{"formula": "NbTa2Si2C5", "sg": "P3m1, no. 156", "xc": "PET-MAD-S 1.6 (machine-learned potential)", "bulk elastic modulus [GPa]": 210}
{"formula": "AgAl3", "sg": "Pmmm", "xc": "PET-OMAD-S (machine-learned potential)", "bulk elastic modulus [GPa]": 89}
{"formula": "Ti4Te3Se", "sg": "C2, no. 5", "xc": "HSE", "bulk elastic modulus [GPa]": 109}
{"formula": "NiCoYLaSe6", "sg": "R3, no. 146", "xc": "GGA-PBEsol", "bulk elastic modulus [GPa]": 93}
{"formula": "ScTi2TaO8", "sg": "I-4m2", "xc": "PET-OMat-S+D3(BJ) (machine-learned potential)", "bulk elastic modulus [GPa]": 199}
{"formula": "Al3InAsBi3", "sg": "Pmm2", "xc": "SevenNet-l3i5 (machine-learned potential)", "bulk elastic modulus [GPa]": 40}
{"formula": "Mg2SbAsO6", "sg": "Cmcm", "xc": "MACE-MPA-0 (machine-learned potential)", "bulk elastic modulus [GPa]": 78}
{"formula": "Al2RuTi", "sg": "P4/mmm, no. 123", "xc": "GGA-PBEsol", "bulk elastic modulus [GPa]": 150}
{"formula": "Ti2NbZn", "sg": "I4/mmm", "xc": "PET-OMat-S (machine-learned potential)", "bulk elastic modulus [GPa]": 124}
{"formula": "Ge3SeTe2", "sg": "Immm, no. 71", "xc": "GGA-PBEsol", "bulk elastic modulus [GPa]": 59}
{"formula": "InAlCu2Se4", "sg": "I-4, no. 82", "xc": "GGA-PBEsol", "bulk elastic modulus [GPa]": 67}
{"formula": "NaMgAsO4", "sg": "I-4", "xc": "PET-OMat-S+D3(BJ) (machine-learned potential)", "bulk elastic modulus [GPa]": 47}